Calculated properties

intermetallic Au2CuSn (R3m, rhombohedral) was studied in HISS, where its lowest optical phonon at the zone centre (negative if imaginary) equals 69.97 cm⁻¹.
Within HSE06 hybrid DFT, Al4CO4 (aluminum tetraoxycarbide) (I-4, tetragonal) is found to have a lowest optical phonon at the zone centre (negative if imaginary) of 271.8 cm⁻¹.
Within GGA-PBEsol, intermetallic Be2Zn (Fd-3m, cubic) is found to have a lowest optical phonon at the zone centre (negative if imaginary) of 163.8 cm⁻¹, an electron-phonon coupling constant λ of 0.261 and an electrons' mean free path at 300 K of 17.95 nm.
Within GGA-PBEsol, BaLu2O3 (P-3m1) is found to have a lowest optical phonon at the zone centre (negative if imaginary) of 78.63 cm⁻¹.
MgCa2AsClI2 (Pm, monoclinic) was studied in r2SCAN meta-GGA, where its lowest optical phonon at the zone centre (negative if imaginary) equals 13.40 cm⁻¹, its mean electronic relative permittivity equals 3.808 and its long-wavelength refractive index (mean over directions) equals 1.951.
Within MACE-MPA-0 (machine-learned potential), LaTiAs2 (lanthanum titanium arsenide) (R-3m, rhombohedral) is found to have a lowest optical phonon at the zone centre (negative if imaginary) of 115.8 cm⁻¹.
Within r2SCAN meta-GGA, ZnInAlO4 (zinc indium aluminum oxide) (Imma, orthorhombic) is found to have a lowest optical phonon at the zone centre (negative if imaginary) of 102.9 cm⁻¹, a mean lattice thermal conductivity at 300 K of 13.38 W/(m K) and a mean lattice thermal conductivity at 300 K with a single isotope of each element of 13.51 W/(m K).
Within r2SCAN meta-GGA, BaBeSnO4 (barium beryllium tin oxide) (Cm, monoclinic) is found to have a lowest optical phonon at the zone centre (negative if imaginary) of -56.29 cm⁻¹, a mean electronic relative permittivity of 3.225 and a long-wavelength refractive index (mean over directions) of 1.796.
intermetallic Ti3ReNi2 (P4/mmm, tetragonal) was studied in GGA-PBEsol, where its lowest optical phonon at the zone centre (negative if imaginary) equals 100.8 cm⁻¹.
Y3C2 (yttrium carbide) (R-3m, rhombohedral) was studied in DFT-LDA, where its lowest optical phonon at the zone centre (negative if imaginary) equals 77.37 cm⁻¹.
Within PET-OMat-S (machine-learned potential), ordered Mg0.25Cd0.75S0.5Se0.5 (R3m, rhombohedral) (-1% (0001) biaxial strain) is found to have a lowest optical phonon at the zone centre (negative if imaginary) of 46.94 cm⁻¹.
Within PET-OMat-S (machine-learned potential), TaNi5 (Cmmm) (-1.5% biaxial strain in the (001) plane) is found to have a lowest optical phonon at the zone centre (negative if imaginary) of 145.0 cm⁻¹.